[DFT-PBEsol] monoclinic CuNiV2O7 (space group Cc) (remark: doubtful: two programs disagree under PBEsol): net spin moment = 0.27 μB per atom
[r2SCAN+SOC] tetragonal CaFePN (space group P4/nmm), Na_Ca, 1 out of 8: DOS within ~0.4 eV of EF = 0.307 states/eV per atom
[DFT-r2SCAN] cubic Ni3CuO (space group Pm-3m): unit-cell edge length a = 3.734 Å
[PET-OMat-S (machine-learned potential)] tetragonal HfZrZn2Ga4 (space group I4/mmm): volume = 16.8 Å3/atom
[DFT-PBEsol] Sc3Ru2Cu (space group P4/mmm), (110) surface, 9.1 Å film (remark: doubtful): DOS within ~0.2 eV of EF = 0.696 states/eV per atom
[DFT-HSE06] orthorhombic ordered K0.5Na1.5O (space group Imma): E_form = -1.09 eV atom⁻¹
[DFT (LDA)] orthorhombic YGa4Al (space group Pmma): DOS within ~0.4 eV of EF = 0.366 states/eV per atom
[DFT-r2SCAN] monoclinic Lu2Ge2O7 (lutetium digermanate) (space group C2/m): avg. distance from Lu to its 6 NNs = 2.233 Å
[r2SCAN+D3(BJ)-ATM] monoclinic Ta4CN (space group C2/m), neutral V_Ta (next to 1 C and 2 N), supercell size: 36 atoms: DOS within ~0.4 eV of EF = 0.302 states/eV per atom
[PET-OMat-S+D3(BJ) (machine-learned potential)] (001)-oriented monoclinic CsAuSe3 surface (space group C2/c), film thickness 10.6 Å: surface energy per unit area = 0.23 J/m2
[DFT-r2SCAN] monoclinic Ba3Pt7B2 (space group C2/m), neutral V_Pt (13-fold site), supercell size: 36 atoms: maximum atomic displacement in the host lattice = 0.141 Å
[r2SCAN+rVV10] tetragonal Ti2FePt2CuAl2 (space group P-4m2), Ni_Cu, 1 out of 4 (remark: doubtful: it includes the strain energy of another functional's geometry): substitutional energy = -0.36 eV